Simulation summary

Compound  System  Functional  Remark  Mean inverse phonon lifetime at 2 THz from defect-induced force-constant changes alone [ns⁻¹]  Mean inverse phonon lifetime at 3 THz from defect-induced force-constant changes alone [ns⁻¹]  Mean inverse phonon lifetime at 4 THz from defect-induced force-constant changes alone [ns⁻¹]  Mean inverse phonon lifetime at 6 THz from defect-induced force-constant changes alone [ns⁻¹]  Mean inverse phonon lifetime at 8 THz from defect-induced force-constant changes alone [ns⁻¹]  Mean inverse phonon lifetime at 12 THz from defect-induced force-constant changes alone [ns⁻¹]
4H-SiC  I substituting for C, 4H, hex. C site, net charge +3, 1E+20 defects/cc, excl. free-carrier scattering  r²SCAN + T-matrix and Boltzmann transport  this method missed its lab check on dopants that give free carriers; the defect's scattering is probably a little low  0.12  0.65  2.3  23  190  100